When AgCu2SbSe4 in I-42m is calculated with r2SCAN, the colour CIELAB (L*) is 62, the colour CIELAB (a*) is -1, the colour CIELAB (b*) is -6 and the colour CIELAB (C*) is 6. We ran r2SCAN on Sc3RhAl2 in P4/mmm and found that its colour CIELAB (L*) is 80, its colour CIELAB (a*) is -3, its colour CIELAB (b*) is 7 and its colour CIELAB (C*) is 8. We ran r2SCAN on NiAuGa in Cmcm and found that its colour CIELAB (L*) is 77, its colour CIELAB (a*) is 1, its colour CIELAB (b*) is 1 and its colour CIELAB (C*) is 2. We ran r2SCAN on TiFeRh2 in P4/mmm and found that its colour CIELAB (L*) is 81, its colour CIELAB (a*) is 2, its colour CIELAB (b*) is -3 and its colour CIELAB (C*) is 4. We ran r2SCAN on Ru2CoTa in P4/mmm and found that its colour CIELAB (L*) is 82, its colour CIELAB (a*) is 0.00, its colour CIELAB (b*) is -1 and its colour CIELAB (C*) is 1. We ran r2SCAN on HfRh6Zn5 in Cmmm and found that its colour CIELAB (L*) is 76, its colour CIELAB (a*) is 0.00, its colour CIELAB (b*) is 1 and its colour CIELAB (C*) is 1. When CaLaAuGe in F-43m is calculated with r2SCAN, the colour CIELAB (L*) is 80, the colour CIELAB (a*) is -5, the colour CIELAB (b*) is -4 and the colour CIELAB (C*) is 6. When BiPd6Ba2As in R-3m is calculated with r2SCAN, the colour CIELAB (L*) is 76, the colour CIELAB (a*) is -2, the colour CIELAB (b*) is 5 and the colour CIELAB (C*) is 5. When Au2Ag3Zr2 in Cmmm is calculated with r2SCAN, the colour CIELAB (L*) is 81, the colour CIELAB (a*) is 1, the colour CIELAB (b*) is 3 and the colour CIELAB (C*) is 3. When YSc3Zn8 in P3m1 is calculated with r2SCAN, the colour CIELAB (L*) is 79, the colour CIELAB (a*) is -1, the colour CIELAB (b*) is 11 and the colour CIELAB (C*) is 11. When NbHf2N3 in C2/m is calculated with r2SCAN, the colour CIELAB (L*) is 90, the colour CIELAB (a*) is -1, the colour CIELAB (b*) is 7 and the colour CIELAB (C*) is 7. When Sr3Ge3Si in C2/m is calculated with r2SCAN, the colour CIELAB (L*) is 71, the colour CIELAB (a*) is 2, the colour CIELAB (b*) is -2 and the colour CIELAB (C*) is 3.